{"formula": "Br3ClF4Rb2Sc2", "sg": "I4mm, No. 107", "case": "-4.5% biaxial strain in the (001) plane, other dimensions held", "xc": "HSE", "computed lowest direct bandgap [eV]": 5.254}
{"formula": "Pt3S2Sn2", "sg": "R-3m, No. 166", "xc": "r²SCAN+D3(BJ)", "average volume per atom [Å³/atom]": 20}
{"formula": "S4SnZn2", "sg": "I-42m, No. 121", "xc": "r²SCAN", "formation energy per atom [eV atom⁻¹]": -0.8}
{"formula": "Ni2Si3V", "sg": "P-4m2, No. 115", "xc": "HSE", "density of states within about 0.2 eV of the Fermi energy [states/eV per atom]": 0.420, "polycrystalline shear modulus in the Voigt-Reuss-Hill approximation [GPa]": 55.43, "Young's modulus (Voigt–Reuss–Hill average) [GPa]": 151.0, "stiffness matrix element C11 [GPa]": 308.9, "stiffness matrix element C12 [GPa]": 103.8, "stiffness matrix element C13 [GPa]": 138.9}